First-principles data

formula	space group	system	functional	remark	result
Co$_4$Al$_3$Ge	Pmmm, orthorhombic	rhodium atom occupying a cobalt lattice site (RhCo) (next to 8 Al), site fraction 1/16	hybrid DFT (HSE06)	-	electronic density of states near the Fermi level (within about 0.4 eV) 0.274 states/eV per atom; spin polarization P close to the Fermi level 1.26 %; total magnetic moment per cell 10.75 Bohr magnetons; highest spin moment of any atom 1.030 Bohr magnetons
Ir$_2$NiO$_6$ (001) surface	P4$_2$/mnm, tetragonal	4.6 Å thin film	BEEF-vdW	doubtful	WF 5.39 eV
B-vanadium pentoxide	-	hafnium atom occupying a vanadium lattice site ($\mathrm{Hf_{V}}$), 25% Hf-doped	hybrid DFT (HSE06)	-	calculated gap between the highest occupied and lowest unoccupied levels 1.900 eV; total magnetic moment per cell 1 Bohr magnetons; highest spin moment of any atom 0.514 Bohr magnetons
Ni$_2$InO$_4$	I4$_1$/amd, tetragonal	sulfur atom occupying an oxygen lattice site (SO), site fraction 1/16	DFT-PBEsol	-	electronic density of states near the Fermi level (within about 0.4 eV) 0.420 states/eV per atom; spin polarization P close to the Fermi level 64.30 %; total magnetic moment per cell 11.79 Bohr magnetons; highest spin moment of any atom 1.426 Bohr magnetons
MnRhTe (110) surface	F$\bar{4}$3m, cubic	4.3 Å thin film	DFT-PBEsol	-	electronic density of states near the Fermi level (within about 0.2 eV) 0.849 states/eV per atom; spin polarization P close to the Fermi level 93.04 %; highest spin moment of any atom 3.726 Bohr magnetons
ordered TaW$_{0.2}$Mo$_{0.8}$	P4/mmm, tetragonal	-	SevenNet-l3i5 (machine-learned potential)	without LO-TO splitting	highest-frequency Γ mode without LO–TO splitting 196 1/cm
TaNi$_2$Te$_3$	-	cobalt atom occupying a nickel lattice site (CoNi) (9-fold site) in a sheet, site fraction 1/12	SevenNet-l3i5 (machine-learned potential)	-	substitution energy E$_{sub}$ 0.25 eV
ordered Sn$_{0.5}$Ge$_{0.5}$Se$_{0.75}$Te$_{0.25}$	Pm, monoclinic	iodine atom occupying a tellurium lattice site (ITe) (3-fold site), site fraction 1/4	rVV10	-	substitution energy E$_{sub}$ -0.11 eV